Calculated properties

Crystal; Symmetry; Theory; Mean radius of the first coordination shell around the fluorine site [angstrom]
RbCrF3; C2/m; HSE06 hybrid DFT; 2.072
C₆H₄FNO; P2₁; rVV10; 1.372